When the point defect V$_{Sr}$ in antiferrodistortive TiSrO$_{3}$ (charge -1, spin 1/2, about C1 symmetry, nucleus: Sr with 12 O at 2.55 to 3.03 Å, 3.03 Å from the atom with the most spin) is calculated with r2SCAN on HSE06 geometries (remark: this charge is never the stable one; some of the distortion may be the host's own), the C$_{Q}$(⁸⁷Sr) is 6.19 MHz and the net spin within the atom's Voronoi cell is -0.003 electrons.